First-principles data

Nb6PdAu (Pm-3) | DFT (PBEsol) | calculated band gap 0.00 eV
ScAuGe (P63mc), ε = +1% along [11-20], all other strain components zero | MACE-MPA-0 (machine-learned potential) | energy relative to the unstrained structure 0.916 meV atom⁻¹ | uniaxial stress (+ tensile, − compressive) 1.534 GPa
TaBSe (R-3m) | HSEsol | calculated band gap 0.00 eV
ordered In0.25Ga0.75P0.25Sb0.5As0.25 (Pmm2), under uniaxial strain of -1% in the [001] direction | SevenNet-l3i5 (machine-learned potential) (remark: without LO-TO splitting) | highest optical phonon frequency at Γ 317 1/cm